First-principles data

Calculations on a dilute Se dopant in TiNiSi-type MnCoSi with r2SCAN meta-GGA (remark: it replaces Si) yield an E_sol at the solubility limit of 2.42 eV and a solute misfit volume of 4.2 Å³ per solute atom.
With r2SCAN with HSE06 band edges, we obtain for Li on Sr's site in SrSnO3 (space group Cmcm) (in the growth that favours it most) (remark: further charges may be stable) a midgap formation energy of 0.81 eV.
With HSE06 hybrid DFT, we obtain for the vacancy–oxygen complex (VSi–OC) in 4H-silicon carbide a net spin moment at charge +1 of 1 μ_B, a net spin moment at charge 0 of 2 μ_B, a net spin moment at charge -1 of 1 μ_B and a net spin moment at charge -2 of 0 μ_B.
With r2SCAN meta-GGA, we obtain for a dilute V dopant in Ca5Ir3O12 (space group P-62m) (remark: it replaces Ir; with a chemical potential of -1.1 eV for the replaced atom) a heat of solution with respect to the pure elemental solute of -6.28 eV.
Calculations on zirconium interstitial migration in gallium nitride (space group P63mc) (wurtzite, charge state +2) with r2SCAN meta-GGA yield a migration energy in the (0 0 1) plane of 1.77 eV and a 3D migration energy Em (upper bound) of 2.02 eV.
With HSE06 hybrid DFT, we obtain for a mullite-type YMn2O5(100) slab (top layer 2 O, then Y, from the bulk band edges) an E_vac − E_CBM of 3.33 eV.
Calculations on scandium(III) selenide (space group P-3m1) with r2SCAN+rVV10 yield a distance to the convex hull of 73 meV atom⁻¹, a crystal binding energy relative to isolated atoms of 5.21 eV per atom and a theoretical density of 4.43 g/cm³. In the lab, Sc2Se3 (Fddd) shows a cohesive energy of 4.91 eV per atom (heats of formation). In the lab, Sc2Se3 (Sc2S3 type, orthorhombic, Fddd) shows a density of 4.55 g/cm³ (298 K).
With r2SCAN meta-GGA, we obtain for the (111) surface of Heusler Pd2TiSn (space group Fm-3m) (ending in half a plane of Sn over Pd) a surface formation energy of 1.37 J m⁻².
Calculations on substitutional manganese on the strontium site (MnSr) in δ′-strontium metasilicate (space group P21/c) (on the 4e position, fractional coordinates 0.26, 0.59, 0.34) with r2SCAN with HSE06 band edges (remark: further charges may be stable) yield an unpaired electron count at charge +2 of 3, an unpaired electron count at charge +1 of 4, an unpaired electron count at charge 0 of 5 and an unpaired electron count at charge -2 of 5.
With r2SCAN+rVV10, we obtain for a Mg3Te2Se(010) slab (space group Cc) (top layer Mg, then MgTeSe) a Δz of surface Mg (positive away from the slab center) of -0.51 Å.
With r2SCAN with HSE06 band edges, we obtain for substitutional arsenic on the sulfur site (AsS) in tetragonal palladium sulfide a (+/0) defect level above the top of the valence band of 0.74 eV, a (+/0) defect level below the bottom of the conduction band of 0.11 eV, a (0/-) defect level above the top of the valence band of 0.85 eV and a (0/-) defect level below the bottom of the conduction band of 0.01 eV.
With r2SCAN meta-GGA, we obtain for a CrB-type manganese monoboride(001) slab (top layer MnB, then MnB) a Δz of surface Mn (positive away from the slab center) of 0.03 Å and a Δz of surface B (positive away from the slab center) of -0.07 Å.